| Compound | Space group | Case | Functional | Remark | Result |
|---|---|---|---|---|---|
| gaseous MgF2 | - | name: magnesium difluoride | PBE0-D3(BJ)//ωB97X-D3(BJ) | - | vertical ionization energy 12.87 eV |
| β-Si₃N₄(0001) surface with 6.0 OH/nm² and 6.0 NH/nm² | - | ordered monolayer of the silanetriol C4H12O3Si (O-H* + R-Si(OH)3 → O-Si(OH)2R* + H2O, R = butyl) | r2SCAN+rVV10 on rev-vdW-DF2 geometries | this kind of calculation missed its lab check; the silanes aren't cross-linked | packing density with the lowest energy per molecule (out of 2 and 4) 2.00 molecules/nm² |
| cubic ruthenium monosilicide (RuSi) | Pm3̄m | suspended 0.93 nm diameter [100]-oriented nanowire, 16 atoms per unit cell, composition Ru₈Si₈, T = 300 K, transport along the wire axis | RPBE on rescaled r2SCAN geometries | not checked against measurements; functionals differ widely on its moments; its moments gain little, and may vanish with more k-points | ballistic conductance (Fermi level shifted by -0.2 eV) 7.95 G₀; ballistic conductance (Fermi level shifted by -0.1 eV) 8.81 G₀; ballistic conductance (Fermi level shifted by +0.1 eV) 5.43 G₀; ballistic conductance (Fermi level shifted by +0.2 eV) 6.47 G₀ |
| InGaZnO₄ in the amorphous phase | - | Zn atom (neighbours O at 1.96, 2.00, 2.01 and 2.07 Å; nearest metal In at 2.95 Å; 2.26 Å from the defect) at an O vacancy holding one H (charge 0; as H on metal; the missing O was bonded to 2 In, 1 Ga and 1 Zn; nearest metals Ga at 2.1 Å, In at 2.2 Å, Zn at 2.3 Å, In at 2.3 Å and Zn at 3.3 Å) | LAK on r2SCAN geometries | not checked against measurements; a learned potential made the glass; the structure isn't a minimum in HSE06; it may ionize in a larger cell; the isotropic part lacks core polarization; this form is never the stable one in HSE06 | isotropic ⁶⁷Zn hyperfine coupling 17.3 MHz; principal ⁶⁷Zn hyperfine value (smallest in size) 13.4 MHz; principal ⁶⁷Zn hyperfine value (middle in size) 14.5 MHz; principal ⁶⁷Zn hyperfine value (largest in size) 23.9 MHz |
| gas-phase dissociative ionization e⁻ + GaMe2(NH2) → GaMe(NH2)⁺ + CH3 + 2 e⁻ | - | - | B2GP-PLYP-D3(BJ)//ωB97X-D3(BJ) | not checked against measurements | thermochemical threshold energy at 0 K 9.47 eV |
| the Σ41 (540)[001] symmetric tilt grain boundary in fcc Cu | - | - | r2SCAN | this method missed its lab check; a lower structure may exist; may depend on the cell's size | grain boundary energy 0.585 J/m²; excess volume per area 0.14 Å |
| a-HfO₂ on a-In₃GaZn₂O₈ | - | Zn atom (bonded to 4 O at 1.88 to 2.03 Å; 1.3 Å into the amorphous HfO2 from the interface) in a stack | r2SCAN ΔSCF on HSE06 geometries | atoms' shifts narrowly missed their lab check; one small model of the interface; includes this model's interface dipole | core-level Zn 2p binding-energy shift (relative to the mean line inside the amorphous In3GaZn2O8) 0.01 eV |
| hydroxylated α-cristobalite SiO₂(101) (single silanols, 4.9 OH/nm²) | - | C atom (in a molecule with no bond to the surface; bonded to 2 H, N and C) of intact adsorbed BuNH2, areal coverage of 0.61 per square nanometer | r2SCAN ΔSCF on r2SCAN+rVV10 geometries | its lab check passed, but had no case like this | core-level C 1s binding energy (from the vacuum level of the adsorbate-free surface, calibrated to one measured line) 291.32 eV |
| 4H-SiC | P63mc | Ga on C's site, 4H polytype, hexagonal (h) C site, charge +2, 3 unpaired electrons, no free-carrier scattering, 1e20 defects/cm³, averaged over directions | HSE06 (partly with r2SCAN force constants) + T-matrix and Boltzmann transport | the same calculation in r2SCAN missed its lab check on dopants that give free carriers; the defect's scattering is probably a little low; leaves out scattering by the defect's spin or reorientation; from a small supercell, whose images affect the defect strongly | reduction of the lattice thermal conductivity at 300 K 64 %; added thermal resistivity at 300 K 3.7 m K/kW |
| Na₂Si₂O₅ glass | - | reaction Si-O + H2O → Si-OH + H-O of one molecule with one Si-O bond, single representative site, bond length 1.56 Å, nearest neighbors 4 O for the attacked Si and 1 Si and 3 Na for the leaving O, whose other bonds lie at 112°, 113° and 144° to the breaking bond | r2SCAN+rVV10 | not checked against measurements; a learned potential made the glass; other bonds change too; the search is unsure in glasses with a metal; includes a lasting rearrangement of the glass | energy of the molecule beside the bond before it reacts (relative to the free gas and the empty glass) -0.51 eV |
| cubic zinc telluride (ZnTe) | F4̄3m | intrinsic SF on (111), 10×10²⁰ e⁻/cm³ in the conduction band | r2SCAN | not checked against measurements | fault energy 20.0 mJ/m² |
| M-phase (P21/c) ZrO₂ (011) film with 8 layers of metal ions and vacuum on both sides | - | adsorbate density 3 H₂O/38 Å² on each face | one-shot HSE06 on r2SCAN+rVV10 orbitals and geometries | this method missed its lab check; sensitive to the arrangement of H; the k-mesh can miss a band edge | ionisation energy (from the bulk band edge, mean of both faces) 6.71 eV |
| the gas-phase ligand exchange MoOCl4 + AlH3 → MoH(O)Cl3 + AlH2Cl | - | - | PBE0-D3(BJ)//ωB97X-D3(BJ) | not checked against measurements | reaction enthalpy at 298 K -109.5 kJ/mol |
| GaN with Si₃N₄ films on its polar faces | - | Ga atom (bonded to 3 N at 1.94 to 2.09 Å and 1 Ga at 2.67 Å; 1.8 Å from the defect's centre; 0.7 Å into the GaN from the interface at the Ga face (0001) of GaN) at an N vacancy (charge -1; 1.4 Å into the GaN from the interface at the Ga face (0001) of GaN) in a stack | HSE06 ΔSCF | atoms' shifts narrowly missed their lab check; one small model of the interface | core-level Ga 2p binding-energy shift (relative to the same atom without the defect) -0.75 eV |
| O vacancy binding two H atoms in amorphous In-Ga-Zn-O (In:Ga:Zn = 4:2:3) | - | site-averaged value | DD-PBE0 | a learned potential made the glass; not checked against measurements; in r2SCAN it would probably ionise first at some sites | lowest single-hop barrier (charge 0, H moves among the metals) 0.67 eV |
| amorphous In-Ga-Zn oxide (In:Ga:Zn = 1:1:2) | - | O atom (bonded to 1 In and 2 Ga at 1.82 to 2.15 Å), defect-free, quenched sample 6 | r2SCAN with semicore states | such values missed their lab check; a learned potential made the glass | quadrupole coupling C_Q of ¹⁷O 4.07 MHz |